At the DD-PBE0 on HSE06 geometries level, Be on the Ga site paired with Fe on the Ga site in β-Ga<sub>2</sub>O<sub>3</sub> (C2/m) (charge -1, spin 5/2, on the Ga site with 4 O at a mean 1.84 Å and the Ga site with 6 O at a mean 2.00 Å, about C1 symmetry, nucleus: Fe with 6 O at 1.91 to 2.26 Å, part of the defect and with the most spin) (remark: transition-metal guests' couplings missed their lab check; the orbital term is left out, and may be large) shows an A<sub>iso</sub>(⁵⁷Fe) of -20.8 MHz and an iron-57 axial hyperfine constant (A∥ − A<sub>iso</sub>)/2 of 0.11 MHz.
According to DD-PBE0 on HSE06 geometries, Fe on the Ga site paired with In on the Ga site in GaN (charge 0, spin 5/2, about Cs symmetry, nucleus: Fe with 4 N at 1.95 to 1.98 Å, part of the defect and with the most spin) (remark: transition-metal guests' couplings missed their lab check; the orbital term is left out, and may be large) has an A<sub>iso</sub>(⁵⁷Fe) of -14.6 MHz and an iron-57 axial hyperfine constant (A∥ − A<sub>iso</sub>)/2 of -0.10 MHz.
According to PBEsol on HSE06 geometries, Fe on the Ti site in rutile (O<sub>2</sub>Ti) (charge -1, spin 5/2, about D2h symmetry, nucleus: Fe with 6 O at 2.00 to 2.02 Å, part of the defect and with the most spin) (remark: transition-metal guests' couplings missed their lab check; the orbital term is left out, and may be large) has an A<sub>iso</sub>(⁵⁷Fe) of -16.0 MHz and an iron-57 axial hyperfine constant (A∥ − A<sub>iso</sub>)/2 of -0.06 MHz.